crystal, space group, case, functional, remark, electron affinity [eV]
Cu2HgIn2S5, Cm, "(010) surface, 5.9 Å film", HSE06, -, 4.64
HfBa2O4(001) surface, No. 139, d_slab = 6.7 Å, PBEsol, "doubtful: the cell, or its vacuum, may be too small for this result", 1.01
CdPSe2S, C2/m, "sheet, 2 layers", LDA+SOC, -, 4.64
Sn4MgTe5(11-20) surface, No. 166, d_slab = 4.4 Å, PBEsol, -, 3.70
hafnium tungstate, No. 164, "nanosheet, 2-layer", HSE06+D3, -, 4.89
B5P2AsSb2(11-20) surface, No. 160, d_slab = 3.4 Å, r2SCAN, -, 4.05
MgBaO2(100) surface, No. 129, d_slab = 9.8 Å, r2SCAN+D4, -, 0.98
MgHg3SeTe3, R3m, "(11-20) surface, 11.3 Å film", HISS, -, 4.29
Cd2ZnS2Te, Cm, "(010) surface, 8.3 Å film", BEEF-vdW, -, 4.19
TlYGeBr6(11-20) surface, No. 149, d_slab = 3.6 Å, r2SCAN, doubtful: the cell's symmetry or starting geometry may have kept it from a lower structure, 3.85
Ca4BiTe2Br, I4/mmm, "(100) surface, 6.3 Å film", HISS+SOC, -, 2.32
RuSeTe(100) surface, No. 14, d_slab = 12.3 Å, optB86b-vdW, -, 4.25
CuRb2Cs3Sb2(10-10) surface, No. 166, d_slab = 9.0 Å, HSE06, -, 1.41
Bi2Sb2Te3Se3, -, nanosheet, PBEsol+D3, -, 4.74
Hg3S2Se(010) surface, No. 36, d_slab = 10.9 Å, r2SCAN+D4, -, 4.91
SnGa2Te(110) surface, No. 122, d_slab = 10.9 Å, HSE06, -, 3.75